First-principles data

Within r²SCAN, wurtzite AlN with 25% Zn and 25% Ti on the cation sublattice (zero stress, one Al₂₄Zn₁₂Ti₁₂N₄₈ special quasirandom structure (SQS), single-domain) (remark: not checked against measurements) is found to have a C11 of 310 GPa, a C12 of 138 GPa, a C13 of 124 GPa, a C33 of 269 GPa and a C44 of 87 GPa. Within RPBE ΔSCF on r2SCAN+rVV10 geometries, a C atom (bonded to H, 2 C and Hf, and to Ru of the surface; one of 5 alike) of intact adsorbed HfCp2Me2 on adsorbate-free Ru(0001) (adsorption density 0.99 nm⁻²) (remark: not checked against measurements; at best metastable, as a reacted form is lower) is found to have a core-level C 1s binding-energy shift (relative to C bonded to H, 2 C and Hf in gaseous HfCp2Me2, after adding the adsorbate-free surface's work function) of -0.36 eV. Within HSE, C-site B in 4H-SiC in P6₃mc, no. 186 (4H polytype, charge +1, spin 1, on the quasi-cubic site of C, about Cs symmetry, nucleus: Si with 4 C at 1.88 to 1.90 Å, 3.21 Å from the atom with the most spin) (remark: the ground state is unsure; the isotropic part lacks core polarization) is found to have a ²⁹Si HFC Axx (principal value of smallest magnitude) of 5.40 MHz, a ²⁹Si principal hyperfine coupling constant (intermediate in magnitude) of 5.72 MHz and a largest-magnitude principal value of the ²⁹Si hyperfine tensor of 7.46 MHz. The band of the O-H stretch of hydrogen-bonded OH bonded to Si (the higher in wavenumber of 2 such; one mode per cell) at the reacting site after the step O-H* + Mo(NtBu)2(NMe2)2 → O-Mo(NtBu)2(NMe2)* + HNMe2 on α-cristobalite SiO₂(101) surface with 4.9 single silanol groups per nm² (supercell cross-section 1.6 nm²) was studied in GGA-PBEsol (remark: not checked against measurements; the product may have lower forms), where its integrated IR absorption intensity per cell, polarised along the surface normal equals 19 km/mol. Within scalar-relativistic r2SCAN, a single gas-phase pair of neutral Lu and Hf atoms (energetically most favorable electronic state identified) is found to have a relative energy E_rel of the second-lowest vs. the lowest electronic configuration found at 1.1 Å of 0.55 eV, a relative energy E_rel of the second-lowest vs. the lowest electronic configuration found at 1.3 Å of 0.71 eV, a relative energy E_rel of the second-lowest vs. the lowest electronic configuration found at 1.4 Å of 0.19 eV, a relative energy E_rel of the second-lowest vs. the lowest electronic configuration found at 1.5 Å of 0.24 eV, a relative energy E_rel of the second-lowest vs. the lowest electronic configuration found at 1.6 Å of 0.02 eV and a relative energy E_rel of the second-lowest vs. the lowest electronic configuration found at 1.8 Å of 0.27 eV. the reaction Fe(CO)₃(PH₃)(g) + e⁻ → Fe(CO)₃⁻(g) + PH₃⁺(g) + e⁻ was studied in B2GP-PLYP-D3(BJ)//ωB97X-D3(BJ) (remark: not checked against measurements; a ground state's spin is unsure; spin-contaminated), where its reaction threshold energy from thermochemistry at 0 K equals 9.29 eV. Within HSE, B-site C paired with the B vacancy in BN in F4̄3m, no. 216 (most favourable atomic arrangement for each defect charge) (remark: not checked against measurements) is found to have a lowest principal elastic dipole moment at charge 0 (positive sign: defect expands the lattice) of -4.6 eV, a P2 (q = 0), elastic dipole tensor eigenvalue with P1 ≤ P2 ≤ P3 (positive for expansion) of -3.9 eV and a largest eigenvalue of the defect force-dipole tensor at charge 0 (positive when the defect expands the lattice) of 6.4 eV. Within PBE0-D3(BJ)//ωB97X-D3(BJ), the gas-phase electron-impact dissociative ionization ScFCl₂ + e⁻ → F⁺ + ScCl₂ + 2e⁻ (remark: not checked against measurements) is found to have a reaction threshold energy from thermochemistry at 0 K of 24.12 eV. Within rev-vdW-DF2, oxygen occupying one selenium site in a single layer of 2H-WSe₂ in vacuum with both in-plane lattice constants expanded by 4% is found to have a stable charge state at midgap Fermi level of 0.00 e. the reaction Co(CH2CHCH2)(CO)* → Co(CH2CHCH2)* + CO* on Si-terminated CoSi2(111) was studied in harmonic transition-state theory on optB88-vdW//rev-vdW-DF2 (remark: the same calculation in rev-vdW-DF2 missed its lab check on barriers), where its base-10 logarithm of the forward reaction rate constant in s⁻¹ at 200 °C equals 8.5, its base-10 logarithm of the forward reaction rate constant in s⁻¹ at 300 °C equals 9.3, its base-10 logarithm of the forward reaction rate constant in s⁻¹ at 400 °C equals 9.8 and its log10 of the site-normalized backward rate constant in s⁻¹ at unit coverages, 300 °C equals 5.4. Interstitial N in beta-Si₃N₄ (charge 0, spin 1/2, about Cs symmetry, nucleus: N with 1 N at 1.31 Å and 2 Si at 1.68 to 1.83 Å, part of the defect and with the most spin) was studied in PBEsol on HSE06 geometries, where its isotropic part of the nitrogen-14 hyperfine tensor equals 6.61 MHz, its axial part b of the ¹⁴N hyperfine interaction (A∥ = a_iso + 2b) equals 21.5 MHz, its ¹⁴N nuclear quadrupole coupling constant equals -3.50 MHz and its net unpaired spin inside the atomic Voronoi polyhedron equals 0.424 electrons. An ordered monolayer of the thiol C2H6S (R-SH → RS* + ½ H2, R = ethyl) on bare Au(111) substrate (4.58 molecules per square nanometre, with 1 in the computational cell) was studied in r2SCAN+rVV10 on rev-vdW-DF2 geometries (remark: this kind of calculation missed its lab check; without the metal adatoms that real thiolates bind; such changes were mostly too negative; without the herringbone reconstruction), where its ΔΦ equals -1.40 eV.